Calculated properties

Calculations on Pb3Sb2O8 (space group C2/m) (+3% biaxial strain in the (001) plane) with rev-vdW-DF2 yield a calculated smallest direct gap of 2.005 eV.
With HSE06+D3(BJ), we obtain for C<sub>20</sub>H<sub>17</sub>ClN<sub>2</sub>O<sub>4</sub> (space group No. 1) a calculated smallest direct gap of 4.132 eV.
With TASK, we obtain for NiAs-type barium oxide (space group No. 194) ((11-20) plane strained biaxially by -2.4%) a calculated smallest direct gap of 3.907 eV. In experiments on unstrained BaO (NaCl type, Fm-3m), the smallest direct gap is 3.98 eV (single crystal, 2 K, direct gap at X point).
With HSE06+D3, we obtain for C34H44 (space group P-1) a calculated smallest direct gap of 2.186 eV.
With HSE06+D3, we obtain for TiBr2Cl (space group Amm2) (+0.5% biaxial strain in the (100) plane) a calculated smallest direct gap of 1.709 eV, a strain energy per atom of -0.238 meV/atom and an avg. in-plane stress (+ = tension) of 0.084 GPa.
With HSE06+D3(BJ), we obtain for C<sub>16</sub>H<sub>6</sub>N<sub>4</sub>O<sub>4</sub> (space group No. 4) (at 1.5 GPa) a calculated smallest direct gap of 2.121 eV.
With AK13, we obtain for BiInKCs (space group No. 160) (at 0.5 GPa) a calculated smallest direct gap of 1.228 eV.
With r²SCAN, we obtain for C<sub>18</sub>H<sub>16</sub>Cl<sub>2</sub>N<sub>4</sub>Pd (space group No. 2) (at 1 GPa) a calculated smallest direct gap of 2.825 eV.
Calculations on SnCd<sub>2</sub>Cu<sub>4</sub>SiS<sub>2</sub>Se<sub>6</sub> (space group No. 8) ([001] axis strained uniaxially by +3%) with HSE06 yield a calculated smallest direct gap of 1.140 eV, a strain energy per atom of 4.180 meV/atom and a stress along the uniaxial loading direction (positive for tension) of 2.059 GPa.
With r2SCAN+D3(BJ), we obtain for RuPbO<sub>3</sub> (space group No. 11) (at 6 GPa) a calculated smallest direct gap of 0.452 eV.
With HSE06, we obtain for Cd<sub>6</sub>S<sub>2</sub>SeTe<sub>3</sub> (space group No. 156) ((10-10) plane strained biaxially by -0.8%) a calculated smallest direct gap of 0.877 eV, a strain energy per atom of 1.099 meV/atom and an avg. in-plane stress (+ = tension) of -0.568 GPa.
Calculations on Pb<sub>4</sub>SnS<sub>2</sub>Te<sub>3</sub> (space group No. 107) with r²SCAN yield a calculated smallest direct gap of 0.265 eV.